Sr-Mg-Au-In compound Sr2MgAu4In3 [#21] by HSE12 -> DOS near EF (about ±0.4 eV) 0.407 states/eV per atom
titanium niobium germanide (Ti2NbGe2) [#127], (100) surface, thickness t = 13.6 Å by DFT-r2SCAN -> mean nearest-neighbour (NN) spacing 2.587 Å, vertical distance between the film's topmost and bottommost nuclei 12.30 Å, minimum interatomic distance 2.532 Å
lithium yttrium fluoride [#88], neutral Y vacancy, supercell size: 24 atoms, reference: pure elements by r2SCAN-L (remark: doubtful: it includes the strain energy of another functional's geometry) -> formation energy 19.65 eV
Pt3TiTeSe7 [Cm] by r2SCAN+D3(BJ) -> DOS near EF (about ±0.4 eV) 0.185 states/eV per atom